At the anisotropic Eliashberg theory in r2SCAN level, Sc2Ni2Zn in P4/m (spin-orbit: if heavy) shows an anisotropic Migdal–Eliashberg critical temperature T_c (r²SCAN, SOC-corrected where applicable) of 1.4 K.